First-principles data

TiHfSbP (space group P-3m1) | DFT (r2SCAN) | enthalpy of formation: -1.05 eV atom⁻¹
Zn5NiLa2 (space group Cmcm) | DFT (r2SCAN) | enthalpy of formation: -0.32 eV atom⁻¹